Computed values

According to HSE06, a Si dangling bond (backed by three Si) near the interface of HfO2/nitrided SiO2 on Si(001) (top interface SiO2/Si(001), no. 1, 1.1 Å on the Si side) (remark: one site in one model; shallow levels aren't counted) has a stable charge state q for E_F = E_V (Si) of 1 e and a q at E_F = E_CBM of Si of -1 e.

According to HISS, a Si vacancy near the interface of Si4O5N2 on Si(001) (5.0 Å into the Si from interface 2, at a site bonded to 4 Si) (remark: one site in one model; shallow levels aren't counted; the defect moves or rebonds away from this site; a nearby site is lower; a lower state of another sort isn't counted) has a stable charge state q for E_F = E_V (Si) of 1 e and a q at E_F = E_CBM of Si of -1 e.

According to HSE06, a Si dangling bond (backed by three Si) near the interface of SiO2 on Si(001) (model 3) (0.9 Å into the Si from interface 2) (remark: one site in one model; shallow levels aren't counted) has a stable charge state q for E_F = E_V (Si) of 0.00 e and a q at E_F = E_CBM of Si of -1 e.

According to TASK, a Si dangling bond (backed by three Si) near the interface of Al2O3 on Si(001) (0.9 Å into the Si from interface 1, the upper (001) face of Si against Al2O3) (remark: one site in one model; shallow levels aren't counted) has a stable charge state q for E_F = E_V (Si) of 0.00 e and a q at E_F = E_CBM of Si of -1 e.